DFT results

We ran r²SCAN+rVV10 on MgCdS2 in P3m1 (temperature: 300) and found that its r2SCAN-BTE orientationally averaged lattice thermal conductivity at 300 K in the isotopically pure limit is 8.33 W/m·K, its four-phonon contribution to the total scattering rate of heat-carrying phonons at 300 K (BTE, r2SCAN) is 19.9 % and its mean free path above which phonons carry half of the heat at 300 K (Boltzmann transport, r²SCAN) is 31.7 nm.

When Ag<sub>2</sub>PtO<sub>3</sub> in Cm is calculated with r²SCANh, the net magnetization is 0.00 μ_B/atom.

We ran DFT (r2SCAN) on KInTe in Pnma and found that its ΔH<sub>f</sub> is -0.74 eV atom⁻¹.

We ran r²SCAN+rVV10 on ZnCo<sub>2</sub>Se<sub>4</sub> in Fd-3m (temperature: 300) and found that its largest eigenvalue of κ<sub>lat</sub> (r2SCAN, phonon BTE, T = 300 K) is 15.23 W/m·K, its r2SCAN-BTE orientationally averaged lattice thermal conductivity at 300 K in the isotopically pure limit is 15.78 W/m·K, its four-phonon contribution to the total scattering rate of heat-carrying phonons at 300 K (BTE, r2SCAN) is 4.0 %, its mean free path above which phonons carry half of the heat at 300 K (Boltzmann transport, r²SCAN) is 152.8 nm, its κ<sub>L</sub> along a at 300 K (BTE, r2SCAN) is 15.23 W/m·K and its lattice thermal conductivity along the b axis at 300 K (BTE, r2SCAN) is 15.23 W/m·K.

When SrMgZnN<sub>2</sub> in P3 is calculated with DFT (r2SCAN), the density is 4.93 g/cm³, the ΔE vs. competing phases is 26 meV atom⁻¹ and the cohesive energy of the solid is 3.58 eV atom⁻¹.

We ran DFT (r2SCAN) on Ti<sub>6</sub>MnFe<sub>14</sub>Si<sub>7</sub> in R3 (remark: the magnetic order is undecided) and found that its maximum local magnetic moment is 2.71 μ_B, its saturation magnetization is 0.11 T, its absolute DOS spin polarization at E<sub>F</sub> is 100 % and its energetic preference for ferromagnetism over the lowest-lying alternative ordering is 0.0 meV per magnetic atom.

We ran DFT (r2SCAN) on NaTaWSi<sub>4</sub>O<sub>14</sub> in Pc and found that its net magnetization is 0.00 μ_B/atom.

When ScTiPd6 in Fm-3m is calculated with DFT (r2SCAN), the net magnetization is 0.00 μ_B/atom.

We ran r²SCAN+rVV10 on the (10-10) ZrPt<sub>3</sub> surface in P6<sub>3</sub>/mmc and found that its electron work function is 5.29 eV.

When PbCoGeO<sub>4</sub> in P2<sub>1</sub> is calculated with r²SCAN+U (remark: the magnetic order is undecided), the maximum local magnetic moment is 2.52 μ_B, the saturation magnetization is 0.00 T and the energetic preference for ferromagnetism over the lowest-lying alternative ordering is -2 meV per magnetic atom.

We ran Boltzmann equation in r²SCAN on HgZnI<sub>4</sub> in I4<sub>1</sub>cd (temperature: 300) and found that its κ<sub>l</sub>,avg (300 K, phonon BTE, r2SCAN) is 0.15 W/m·K, its smallest eigenvalue of the κ<sub>L</sub> tensor at 300 K (r2SCAN-BTE) is 0.13 W/m·K, its ratio of largest to smallest principal lattice thermal conductivity at 300 K from the phonon Boltzmann equation at the r²SCAN level is 1.34, its mode-averaged phonon linewidth normalized by frequency at 300 K with the r2SCAN meta-GGA is 6.8 % and its off-diagonal share of κ<sub>lat</sub> at 300 K with the r2SCAN meta-GGA is 53 %.

When bixbyite Tm<sub>2</sub>O<sub>3</sub> (wavelength: 213, thickness: 1200, diameter: 40, bias: 3, gap: HSE06, bands: semilocal, hole mobility: 3.5) is calculated with HSE06, without spin-orbit coupling (remark: with an input set by hand; 4f levels left out), the calculated absorber energy bandgap (E<sub>g</sub>) in the photodiode is 5.63 eV.